First-principles data

Ti5La5KO18 (R3)
functional: a fit to the RPA's screening (on r²SCAN's bands)
screening wavenumber: 1.45 Å⁻¹

Ba2AuBi (Fm-3m), carriers: holes
functional: a model fitted to full electron-phonon transport (PBEsol, on bands fitted to HSE06's, with spin-orbit coupling)
peak directionally averaged thermoelectric power factor for holes, predicted by a model fit to full matrix elements: 37 μW/(cm K²)